| crystal | space group | method | result |
|---|---|---|---|
| Cd2InPN4 | Pmn21 | DFT (r2SCAN) | density ρ 6.608 g/cm³; avg. NN distance rNN 1.860 angstrom; lattice parameter a 6.474 angstrom; cell parameter along the b axis 6.011 angstrom; lattice parameter c 5.510 angstrom; average distance from Cd to its 4 nearest neighbors 2.249 angstrom |
| TiTaIr2 | Pm | DFT (r2SCAN) | density ρ 16.21 g/cm³; avg. NN distance rNN 2.597 angstrom; lattice parameter a 2.893 angstrom; cell parameter along the b axis 4.465 angstrom; lattice parameter c 4.904 angstrom; conventional unit cell angle β 97.40 deg |